First-principles data

| Compound | Symmetry | System | Theory | Remark | Electron effective mass [m₀] |
|---|---|---|---|---|---|
| C3H6S | P21/c | at 1.5 GPa | LDA | - | 6.36 |
| C18H10Br2N2 | P21/c | - | SCAN | doubtful | 3.51 |
| triclinic ZrPtS4 | P-1, #2 | - | LDA | - | 1.01 |
| defect chalcopyrite HgGa2Se4 | I-4, #82 | uniaxial [001] strain of +2% | PBEsol | - | 0.10 |
| monoclinic Al2TeS4 | C2/m, #12 | +4.5% shear, axes [010] and [100] | GLLB-SC | - | 0.49 |
| RbMgP | P4/nmm | - | TASK | - | 0.42 |
| tetragonal BaFCl | P4/nmm, #129 | - | TPSS | - | 0.55 |
| monoclinic MgGeO3 | P21/m, #11 | uniaxial [010] strain of -3% | r2SCAN | - | 0.39 |
| monoclinic PbZrO3 | P21/m, #11 | ε = +2.4% along [010], all other strain components zero | PBEsol | - | 0.64 |
| monoclinic ordered Hg0.75Zn0.25S0.75Te0.25 | Pm, #6 | - | TASK | - | 0.07 |
| monoclinic LaCO | C2/m, #12 | - | r2SCAN | doubtful | 1.47 |
| trigonal W2MoSe4Te2 | P3m1, #156 | - | r2SCAN+D3(BJ) | - | 0.45 |